| formula | space group | case | functional | remark | longitudinal sound speed in the polycrystalline material [km s⁻¹] | speed of sound (shear waves, polycrystal) [km s⁻¹] | θ<sub>D</sub> from the mean sound velocity [K] |
|---|---|---|---|---|---|---|---|
| ordered Mg<sub>0.5</sub>Cd<sub>0.5</sub> | P4/mmm | - | LDA | - | 3.663 | 1.601 | 200.8 |
| V7Ni | Im-3m | - | MEAM (force field) | - | 6.296 | 3.149 | 444.7 |
| PbHgNaSb | F-43m | - | MACE-MPA-0 (machine-learned potential) | - | 2.204 | 0.941 | 103.0 |
| CdMgRb<sub>2</sub>F<sub>6</sub> | Fm-3m | - | PET-MAD-S 1.6 (machine-learned potential) | - | 4.909 | 2.663 | 358.2 |
| Ir<sub>3</sub>LaB | Pm-3m | - | PET-OMat-S (machine-learned potential) | - | 4.604 | 2.432 | 321.4 |
| MgCu<sub>4</sub>Zr | F-43m | - | PET-OMat-S (machine-learned potential) | - | 4.954 | 2.636 | 358.9 |
| Sn<sub>2</sub>Rh | Fm-3m | - | PET-MAD-S 1.6 (machine-learned potential) | - | 3.991 | 1.916 | 232.0 |
| Cu<sub>3</sub>Pt<sub>2</sub>Co | Pmmm | - | GGA-PBEsol | - | 4.765 | 2.385 | 342.7 |
| B20 AlPd | - | - | PET-OMAD-S (machine-learned potential) | - | 5.545 | 2.921 | 401.1 |
| Ag<sub>7</sub>Co | Fm-3m | on the lattice of CoPd7 | HSE | doubtful | 5.023 | 2.360 | 322.3 |
| La3Ag3Sb4 | I-43d | - | PET-OMat-S (machine-learned potential) | - | 3.789 | 2.109 | 233.3 |
| FeLuNS | P4/mmm | - | r²SCAN | not the ground state; doubtful | 5.233 | 2.922 | 395.1 |
| Zn<sub>4</sub>RuMn | Immm | - | r²SCAN | not the ground state | 5.247 | 2.937 | 406.5 |
| Cu<sub>6</sub>LuN<sub>8</sub> | Fm-3m | on the lattice of LuCu6O8 | SevenNet-l3i5 (machine-learned potential) | - | 5.348 | 1.513 | 217.1 |
| AlGa<sub>2</sub>B<sub>2</sub>As<sub>5</sub> | P1 | - | MACE-MPA-0 (machine-learned potential) | - | 4.999 | 2.744 | 338.8 |
| Au<sub>2</sub>AgK<sub>2</sub>FrAs<sub>2</sub> | C2/m | - | GGA-PBEsol | - | 2.486 | 1.367 | 148.9 |
| Ag<sub>2</sub>Au<sub>5</sub>V | I4/mmm | - | GGA-PBEsol | - | 3.637 | 1.590 | 209.6 |
| cubic perovskite BaRuO3 | Pm-3m | at 12 GPa | GGA-PBEsol | doubtful | 6.846 | 3.594 | 525.0 |
| V3GaC | Pm-3m | on the lattice of Ti3GaC | PET-OMat-S (machine-learned potential) | - | 5.378 | 2.111 | 292.6 |
| PtPdCo<sub>6</sub>Cr<sub>8</sub> | P2/m | - | r²SCAN | - | 6.287 | 3.465 | 497.9 |
| Pd<sub>3</sub>Se<sub>4</sub> | Fd-3m | on the lattice of Mn3Se4 | PET-OMat-S (machine-learned potential) | - | 3.740 | 1.710 | 204.1 |
| Sc<sub>4</sub>P<sub>3</sub>Bi | Pm-3m | - | GGA-PBEsol | - | 5.791 | 3.365 | 408.2 |
| HgCo<sub>5</sub> | Cmmm | - | r²SCAN | - | 4.498 | 2.027 | 294.1 |
| Ni<sub>4</sub>PtPd<sub>2</sub>Cr | P4/mmm | - | GGA-PBEsol | not the ground state | 5.387 | 2.829 | 408.7 |